Calculated properties

We ran PBEsol+DMFT on Nb2Si3C5 (space group I-4m2, #119) ((001) biaxial strain, ε = -2.4%) and found that its largest local d moment surviving at long times in the paramagnet is 0.087 Bohr magnetons, its largest instantaneous d-shell moment m_inst is 1.622 Bohr magnetons and its quasiparticle mass enhancement is 1.062. When CuCoSnSe4 (space group Imma) is calculated with PBEsol+DMFT, the largest local d moment surviving at long times in the paramagnet is 0.134 Bohr magnetons and the largest instantaneous d-shell moment m_inst is 1.345 Bohr magnetons. We ran PBEsol+DMFT on AgCu2F4 (space group P-42m) (at 1 GPa) and found that its largest local d moment surviving at long times in the paramagnet is 0.001 Bohr magnetons, its largest instantaneous d-shell moment m_inst is 0.111 Bohr magnetons and its quasiparticle mass enhancement is 1.000. When Mn2IrRu2PtAl2 (space group P-4m2, #115) (at the lattice parameters of Mn2IrCo2PtAl2) is calculated with PBEsol+DMFT, the largest local d moment surviving at long times in the paramagnet is 3.406 Bohr magnetons and the largest instantaneous d-shell moment m_inst is 3.606 Bohr magnetons. We ran PBEsol+DMFT on VHg (space group R-3m) (remark: not the ground state) and found that its largest local d moment surviving at long times in the paramagnet is 1.841 Bohr magnetons, its largest instantaneous d-shell moment m_inst is 2.650 Bohr magnetons and its quasiparticle mass enhancement is 3.648. We ran PBEsol+DMFT on 3R-MoSe2 (space group R3m) (-1% uniaxial strain along [0001]) and found that its largest local d moment surviving at long times in the paramagnet is 0.000 Bohr magnetons and its largest instantaneous d-shell moment m_inst is 1.749 Bohr magnetons. When Mg2MnWO6 (space group P2_1/c, #14) is calculated with PBEsol+DMFT, the largest local d moment surviving at long times in the paramagnet is 4.727 Bohr magnetons and the largest instantaneous d-shell moment m_inst is 4.757 Bohr magnetons. We ran PBEsol+DMFT on TaPdNi2 (space group P4/mmm, #123) and found that its largest local d moment surviving at long times in the paramagnet is 0.088 Bohr magnetons, its largest instantaneous d-shell moment m_inst is 1.034 Bohr magnetons and its quasiparticle mass enhancement is 1.146.